First-principles data

* W (110), bare, reaction ZrCl4 → ZrCl3* + Cl* at a full inhibitor layer of butanethiol (bound by BuSH → C4H9* + S* + ½ H2; 2.7 per nm²), less one molecule per cell,, 1.48 nm² periodic slab, gas held at 10 Pa: transition-state theory on rev-vdW-DF2//r2SCAN+rVV10 (remark: not checked against measurements; no saddle was found; the product can fall back, so it assumes a further step that takes 1 s; the products lie above the transition state; with estimated vibrations) log10 of the net rate per site in s⁻¹ at 150 °C, ignoring competing reactions -2.1, log10 of the net rate per site in s⁻¹ at 250 °C, ignoring competing reactions -1.7, log10 of the net rate per site in s⁻¹ at 350 °C, ignoring competing reactions -1.4
* pristine TiN (100) facet, surface Ti atom (bonded to 5 N, and to O of the adsorbate; 0.1 Å above the adsorbate-free surface's top heavy atom; one of 2 alike) beside the adsorbed product of the step MoO2Cl* → MoO2* + Cl* (earlier: MoO2Cl2 dissociates at its bond to Cl), surface concentration Γ = 0.86 nm⁻²: r2SCAN+rVV10 (remark: the product may have lower forms) Ti-N bond length (min) 2.01 Å, max. Ti-N bond distance 2.26 Å, Ti–O bond length to the adsorbate 1.99 Å
* H2Se-adsorbed hydroxylated anatase TiO2 (001) surface, 4.7 terminal OH groups/nm², molecular adsorption, coverage 0.78 nm⁻²: rev-vdW-DF2//r2SCAN+rVV10 (remark: not checked against measurements; the real surface's reconstruction is left out) adsorption energy (negative if bound) -0.40 eV
* β-Mo2N(001) surface reaction MoNI(ad) + H(ad) → MoN(ad) + HI(ad) (Mo/N termination): RPBE//rev-vdW-DF2 (remark: this method puts whole depositions too far uphill) ΔE of reaction with adsorbates at infinite separation 2.61 eV
* the reaction Ta(C2H4)Br4* → TaBr4* + C2H4* on Al-terminated Al3Ta(110): rev-vdW-DF2 Ta-C bond length in the transition state (breaking bond) 2.56 Å, modulus of the imaginary harmonic frequency of the transition structure on a rigid slab 127 cm⁻¹, net charge on the adsorbate at the saddle point (Bader partitioning) -1.61 e, zero-point energy contribution to the forward activation barrier 0.03 eV
* CH3CH(CH3)O* → CH3C(CH3)O* + H* on Cu(111): harmonic transition-state theory on RPBE//rev-vdW-DF2 lg(k_fwd/s⁻¹) at 200 °C 3.0, lg(k_fwd/s⁻¹) at 300 °C 4.9, lg(k_fwd/s⁻¹) at 400 °C 6.2, log10(k_rev/s⁻¹) at 300 °C, per site at unit coverages 4.0
* 2H-MoSe2 (No. 194), bromine dopant on a selenium site: HSE06 (remark: this method missed its lab check) (+1/0) defect level above the top of the valence band 0.93 eV, (+1/0) defect level below the bottom of the conduction band 0.48 eV
* amorphous InGaZnO4 of low density (5.24 g/cm³), O atom (bonded to 1 Ga and 2 Zn; to 1 Ga and 3 Zn without the defect; 3.20 Å from the defect) at an O vacancy holding two H (charge 0; as two H on metals; the missing O was bonded to 2 Ga and 1 Zn; nearest metals Zn at 1.7 Å, Ga at 2.0 Å, Ga at 2.7 Å, Zn at 2.8 Å and Zn at 3.5 Å): r²SCAN (remark: not checked against measurements; a learned potential made the glass; includes a lasting rearrangement of the glass; with the core hole its sign may differ) O 1s binding energy shift without final-state effects, relative to the O average in the defect-free film 0.18 eV, ΔEB(O 1s, initial state) with respect to the same site in the defect-free cell -0.22 eV
* a-In–Ga–Zn–O with cation ratio In:Ga:Zn = 3:2:1, O atom (of those within 4 Å) whose 1s level changes most at an O vacancy (charge 0): HSE06 ΔSCF on r2SCAN geometries (remark: not checked against measurements; a learned potential made the glass; some sites may ionize in a larger cell; some sites aren't minima in HSE06) ΔEB(O 1s) relative to the O average in the defect-free film (mean of 8 sites) -0.20 eV, lowest O 1s core-level shift among 8 sites, relative to the mean O 1s binding energy of the defect-free film -1.30 eV, shift in O 1s core-electron binding energy (ΔCEBE) from the O average of the film without defects, maximum of 8 sites 0.83 eV, 1σ width of the O 1s core-level shift (CLS) distribution for 8 sites 0.64 eV
* bixbyite In2O3, calcium dopant on an indium site, 24d site, 6-fold O coordination, mean distance 2.19 Å: r²SCAN calcium Bader net charge at a total defect charge of -1 1.57 e
* gaseous NiCl(NH2)⁻, doublet, anion of: amidochloronickel: ωB97X-D3(BJ) ZPVE 0.659 eV, lowest harmonic vibrational frequency 105 cm⁻¹, highest harmonic vibrational frequency 3642 cm⁻¹
* gas-phase dissociation Hf(OMe)4(NHMe2) → Hf(OMe)3(NHMe2) + OCH3: r2SCAN-D4//ωB97X-D3(BJ) (remark: not checked against measurements) BDE at 0 K 4.90 eV
* C on As's site in free-standing monolayer arsenene (buckled honeycomb): rev-vdW-DF2 q at EF = E_VBM + Eg/2 0.00 e
* amorphous Ga-Zn oxide (Ga:Zn = 2:1), O atom (bonded to 2 Ga and 2 Zn at 1.84 to 2.29 Å), defect-free, quenched sample 1: r²SCAN (remark: such values missed their lab check; a learned potential made the glass) electric quadrupole coupling constant C_Q of the O-17 nucleus -3.40 MHz, quadrupolar asymmetry 0.67
* O_3≡Si• defect near the SiO2/Si(001) interface (model 2), 2.6 Å into the amorphous SiO2 from interface 1, total charge 0, reaction: Si• + NH3 → Si-NH2 + H: r2SCAN + transition-state theory with a kT/h prefactor (remark: one path at one site in one model; the released atom ends up bonded, not free; an end point may not be fully relaxed; a higher saddle may be missing; more than one step, with one saddle converged; not checked against measurements) order of magnitude, log10(k/s⁻¹), of the forward rate with zero-point vibrational energy correction at 125 °C 5.9, order of magnitude, log10(k/s⁻¹), of the forward rate with zero-point vibrational energy correction at 400 °C 9.0
* H* on Pt(111), H at its most stable site, 2.1 atoms/nm²: RPBE on rescaled rev-vdW-DF2 geometries (remark: the same calculation in rev-vdW-DF2 missed its lab check on pure metals) hydrogen adsorption energy E_ads referenced to gas-phase 1/2 H2 (negative values are exothermic) -0.36 eV
* gaseous HfCl3(acac), name: (acetylacetonato)trichlorohafnium: ωB97X-D3(BJ) Hf Hirshfeld charge 0.66 e, lowest Hirshfeld partial charge on any Cl atom -0.24 e, highest net charge on an individual chlorine atom from Hirshfeld population analysis -0.21 e, Hirshfeld fragment charge q(acac) 0.01 e
* H2 adsorption on NH2- and H-covered Si(100)-2×1, one NH2 and one H per dimer, all NH2 on the same side of the row, molecular adsorption, coverage 0.85 nm⁻²: r2SCAN+rVV10 nearest nonbonded approach of adsorbate H to surface H 2.35 Å, largest change in H-H bond length on adsorption 0.004 Å
* OH/H-terminated GaN(10-10) (one OH on each surface Ga, one H on each surface N), band of the bend of OH bonded to Ga (6 modes per cell), 1.0 nm² supercell: PBEsol intensity-weighted mean harmonic frequency 939 cm⁻¹
* 2H-WS2 (No. 194), complex of a hydrogen interstitial defect and a carbon dopant on a sulfur site, 2H polytype, at the measured lattice, charge -1, C3v symmetry, local vibrational mode: the highest of 4, mainly a stretch of C-H: RPBE harmonic frequency 3086 cm⁻¹
* V2AlC (No. 194), cobalt dopant on an aluminum site: PBEsol on r2SCAN geometries (remark: not checked against measurements) solution energy of Co relative to bulk Co and bulk Al 1.15 eV
* Ti (No. 194), intrinsic I2 fault on the (0001) plane, ε∥ = −2% (biaxial, in-plane, tension positive): r²SCAN (remark: rough) normal displacement across the fault (positive for expansion) 0.07 Å
* hydroxylated (0001) surface of α-Al2O3 with a bridging OH density of 15.3 nm⁻², reaction O-H* + Hf(MeCp)2Me(OMe) → O-Hf(MeCp)2(OMe)* + CH4 (first ligand exchange), surface cell area 1.37 nm²: rev-vdW-DF2//r2SCAN+rVV10 (remark: r2SCAN+rVV10 missed its lab check on barriers) transition-state energy relative to the adsorbed state 1.77 eV, ΔETS with reactants at infinite separation as reference 0.93 eV, reverse activation energy from the adsorbed products 2.24 eV, energetic span δE, max(Ej − Ei) with state j after state i, desorption included 1.77 eV
* pre-reactive complex for the oxidative addition reaction RuCl2(CO)2 + HCl → RuHCl3(CO)2 in the gas phase, total electron spin 0: PW6B95-D3(BJ)//ωB97X-D3(BJ) (remark: not checked against measurements) enthalpy change from the free reactants at 298 K -59.8 kJ/mol